tetragonal TiNbC2 (No. 123), +4.5% equibiaxial strain in (001) by AM05 → electronic density of states near the Fermi level (within about 0.2 eV) 0.350 states/eV per atom, mean magnitude of the group velocity on the Fermi surface 6.115 10⁵ m/s
orthorhombic HfZrTi2O8 (No. 25) by r2SCAN → volume per atom 10.5 A^3/atom
orthorhombic Zr3TiS8 (No. 25) by LDA → computed E_gap 0.40 eV
rhombohedral Zn6Sb3As (No. 166) by PET-MAD-S 1.6 (machine-learned potential) → Voigt–Reuss–Hill shear modulus 15.40 GPa, E_VRH 42.33 GPa, elastic stiffness constant C11 72.78 GPa, elastic stiffness constant C12 42.97 GPa, elastic stiffness constant C13 44.69 GPa, elastic stiffness constant C33 100.1 GPa
Li5Cl4Br (Immm) by HSE06@PBE → computed direct gap E_g,dir 6.860 eV
CaC2-type BaO2, under uniaxial strain of +1.5% in the [110] direction by r2SCAN → average electron effective mass 0.57 m_e
trigonal YScGaN3 (No. 156) by PBEsol → ΔE_f -1.30 eV/atom
trigonal NiCuIn3 (No. 156), uniaxial strain ∥ [1-100]: -1.5%, transverse dimensions constant by LDA → electronic density of states near the Fermi level (within about 0.2 eV) 0.230 states/eV per atom
InGaP2 (P3m1), +2% uniaxial strain along [11-20] by PBEsol → volume per atom 22.9 A^3/atom
monoclinic Fe3Co2Ni (No. 10), +1% equibiaxial strain in (100) by MEAM (force field) → strain energy 2.594 meV per atom, average in-plane normal stress (+ tensile, − compressive) 3.505 GPa
BiSbS3, sheet by PBE (remark: doubtful) → E_vac − E_CBM 5.27 eV
orthorhombic CuHgSBr (No. 51), +3% equibiaxial strain in (100) by PBE (remark: doubtful) → harmonic mean of the directional hole effective masses 2.142 m_e
monoclinic Ta2W2CN3 (No. 8), in the Ta2Nb2CN3 lattice by PBEsol → computed E_gap 0.00 eV
skutterudite CoSb3 by PET-OMat-S (machine-learned potential) → lowest zone-centre optic mode frequency (negative when imaginary) 77.46 cm^-1
trigonal BeHg2S2Se (No. 156) by MACE-MPA-0 (machine-learned potential) → ΔE_f -0.31 eV/atom
orthorhombic IrNi2GeSi2 (No. 25), pressure: 4 GPa by r2SCAN+SOC → electronic density of states near the Fermi level (within about 0.4 eV) 0.247 states/eV per atom
orthorhombic Co2Pt3Ni3 (No. 47) by PBEsol → total magnetic moment per atom 0.90 μB/atom
Pt3PdGeSi3 (Pm), +3% biaxial strain in the (100) plane, other dimensions held by vdW-DF2 → electronic density of states near the Fermi level (within about 0.2 eV) 0.359 states/eV per atom, strain energy 20.60 meV per atom, average in-plane normal stress (+ tensile, − compressive) 5.436 GPa
hexagonal ZrVS4 (No. 187), +0.5% equibiaxial strain in (0001) by PBE+D3(BJ) → unit-cell edge length a 3.374 Å, c lattice constant 11.67 Å, crystallographic density D_x 3.902 g/cm3, mean nearest-neighbour distance 2.471 Å, minimum first-shell coordination distance d_min of Zr 2.531 Å, distance from zirconium to the furthest atom in its first coordination sphere 2.531 Å
HfN (P-6m2) by r2SCAN → ΔE_f -1.58 eV/atom; vs experiment: HfN (B1, Fm-3m): formation enthalpy -88.2 kcal/mol (298 K)
Li4AgF5 (R-3m), +3% biaxial strain in the (0001) plane by PBE → unit-cell edge length a 3.017 Å, c lattice constant 38.19 Å, crystallographic density D_x 3.816 g/cm3, mean nearest-neighbour distance 2.118 Å, minimum first-shell coordination distance d_min of Ag 2.513 Å, distance from silver to the furthest atom in its first coordination sphere 2.513 Å
hexagonal KGeAsBr2 (No. 187), pressure: 1.5 GPa by PBE → unit-cell edge length a 4.414 Å, c lattice constant 9.310 Å, crystallographic density D_x 3.662 g/cm3, mean nearest-neighbour distance 2.750 Å
zinc-blende BP (F-43m), +1.6% biaxial strain in the (001) plane by GFN1-xTB (tight binding) → strain energy 6.316 meV per atom, average in-plane normal stress (+ tensile, − compressive) 5.163 GPa
trigonal ScGa2AlN4 (No. 156) by PBEsol → volume per atom 11.8 A^3/atom